Computed values

Task: estimate the transition-state theory on r²SCAN+rVV10 result for the reaction EtI → C2H4* + I* + H* (in which further bonds part too; EtI = iodoethane) on clean W(110) (1.13 nm² cell, gas at 10 Pa) (remark: this method missed its lab check on sticking probabilities; a structure isn't fully relaxed; other bonds change too).
Answer: log10 of the net rate per site in s⁻¹ at 150 °C, for this reaction in the absence of competing ones 4.3, log10 of the net rate per site in s⁻¹ at 250 °C, for this reaction in the absence of competing ones 4.3, log10 of the net rate per site in s⁻¹ at 350 °C, for this reaction in the absence of competing ones 4.2 and log10 of the net rate per site in s⁻¹ at 450 °C, for this reaction in the absence of competing ones 4.2

Q: What does transition-state theory on HSE06-D3(BJ)//r²SCAN+rVV10 give for the reaction O-H* + Hf(NMe2)4 → O-Hf(NMe2)3* + HNMe2 (Hf(NMe2)4 = tetrakis(dimethylamido)hafnium) at a full inhibitor layer of CF3COOH (bound by CF3COOH + OH* → C2O2F3* + H2O; 3.4 per nm²) on a-SiO₂ slab with 4.1 surface OH per nm² (1.45 nm² cell, gas at 10 Pa) (remark: not checked against measurements; from a constrained structure, not a true saddle; one patch of a glass that a learned potential made; the slab has a lower form; with estimated vibrations)?
A: The log10 of the net rate per site in s⁻¹ at 150 °C, for this reaction in the absence of competing ones is -13.1, the log10 of the net rate per site in s⁻¹ at 250 °C, for this reaction in the absence of competing ones is -11.7 and the log10 of the net rate per site in s⁻¹ at 350 °C, for this reaction in the absence of competing ones is -10.6.